Task: estimate the harmonic transition-state theory on optB88-vdW//rev-vdW-DF2 result for *RuCl(CO) → *Ru(CO) + *Cl on the Al/Ru-terminated RuAl(110) facet (remark: the same calculation in rev-vdW-DF2 missed its lab check on barriers).
Answer: log10 of the rate constant of the forward reaction in s⁻¹ at 200 °C 7.9, log10 of the rate constant of the forward reaction in s⁻¹ at 300 °C 8.9, log10 of the rate constant of the forward reaction in s⁻¹ at 400 °C 9.5 and log10 of the site-normalized backward rate constant in s⁻¹ at unit coverages, 300 °C 12.9

Task: estimate the harmonic transition-state theory on RPBE//rev-vdW-DF2 result for the dissociation of adsorbed CH3OH into adsorbed CH3O and H on Ru(0001) with 1.3 preadsorbed Cp ligands per nm² (1.59 nm² cell).
Answer: log10 of the rate constant of the forward reaction in s⁻¹ at 200 °C 7.7, log10 of the rate constant of the forward reaction in s⁻¹ at 300 °C 8.7, log10 of the rate constant of the forward reaction in s⁻¹ at 400 °C 9.3 and log10 of the site-normalized backward rate constant in s⁻¹ at unit coverages, 300 °C 4.4

Q: What does harmonic transition-state theory on optB88-vdW//rev-vdW-DF2 give for breakdown of SiFCH3 already adsorbed on Co/Si-terminated CoSi2(110) into CH3* and SiF* (remark: the same calculation in rev-vdW-DF2 missed its lab check on barriers)?
A: The log10 of the rate constant of the forward reaction in s⁻¹ at 200 °C is 1.5, the log10 of the rate constant of the forward reaction in s⁻¹ at 300 °C is 3.4, the log10 of the rate constant of the forward reaction in s⁻¹ at 400 °C is 4.7 and the log10 of the site-normalized backward rate constant in s⁻¹ at unit coverages, 300 °C is 3.7.

Q: What does harmonic transition-state theory on optB88-vdW//rev-vdW-DF2 give for MoOF4* → MoOF3* + F* on Mo(110) already carrying 14.3 × 10¹⁴ Al adatoms/cm² (1.12 nm² cell) (remark: the same calculation in rev-vdW-DF2 missed its lab check on clean surfaces' barriers; an adsorbed state may be short-lived; it may split as it lands; may be too fast, as any rise to the separated fragments isn't counted)?
A: The log10 of the rate constant of the forward reaction in s⁻¹ at 200 °C is 9.7, the log10 of the rate constant of the forward reaction in s⁻¹ at 300 °C is 10.3 and the log10 of the rate constant of the forward reaction in s⁻¹ at 400 °C is 10.7.